Calculations on an O atom (bonded to 1 In and 3 Zn; 3.76 Å from the defect) at an O vacancy (charge 0; the missing O was bonded to 1 In, 1 Ga and 2 Zn; nearest metals In at 1.5 Å, Ga at 1.8 Å, Zn at 2.2 Å, Zn at 2.7 Å and Ga at 3.5 Å) in a-InGaZnO$_{4}$ (cooling rate 3 K/ps) with LAK on r2SCAN geometries (remark: such values missed their lab check; a learned potential made the glass; includes a lasting rearrangement of the glass; the sign means little, as η is near 1) yield a ¹⁷O C_Q of 1.91 MHz.
With DD-r2SCAN, we obtain for cadmium incorporated on the silicon sublattice in low quartz (silicon dioxide) (net spin moment: 0 μB for charge 0, 1 μB for charge -1) (remark: it has rearranged away from the named sites; a lower electronic state was found; such values missed their lab check) a vertical emission energy for radiative capture of an electron by the defect in charge state 0 of 0.81 eV, a vertical absorption energy for exciting an electron from the defect at charge -1 to the conduction band of 10.50 eV, a vertical emission energy for radiative hole capture at charge state -1 of 0.08 eV and a vertical optical ionization energy, hole to the valence band, initial charge state 0 of 9.77 eV.